Computed values

When Ac2MgO6Sn in P21/c, monoclinic is calculated with r2SCAN, the energy spacing of the two uppermost valence bands is 0.03 eV.
When CuNbF6 in Fm-3m is calculated with r2SCAN, the energy spacing of the two uppermost valence bands is 0.00 eV.
We ran r2SCAN on Ca2LaO6Ta in Pc, monoclinic and found that its energy spacing of the two uppermost valence bands is 0.00 eV.
When KCd2IO6 in R3 is calculated with r2SCAN, the energy spacing of the two uppermost valence bands is 0.00 eV.
We ran r2SCAN+rVV10 on CsK3H4 in I4/mmm and found that its energy spacing of the two uppermost valence bands is 0.12 eV.
When KLiTe in P4/nmm, tetragonal is calculated with r2SCAN+rVV10, the energy spacing of the two uppermost valence bands is 0.00 eV.
We ran r2SCAN on NbRhSn in F-43m and found that its energy spacing of the two uppermost valence bands is 1.28 eV.
We ran r2SCAN+rVV10 on BiBrSe in Pnma, orthorhombic and found that its energy spacing of the two uppermost valence bands is 0.00 eV.
When Br6HgThTl2 in R3, rhombohedral is calculated with r2SCAN+rVV10, the energy spacing of the two uppermost valence bands is 0.22 eV.
We ran r2SCAN+rVV10 on C22H17As in P21, monoclinic and found that its energy spacing of the two uppermost valence bands is 0.00 eV.
When NaTlMg2Cl8 in P2/m is calculated with r2SCAN, the energy spacing of the two uppermost valence bands is 0.02 eV.
When BiF15Zr3 in P-1, triclinic is calculated with r2SCAN, the energy spacing of the two uppermost valence bands is 0.01 eV.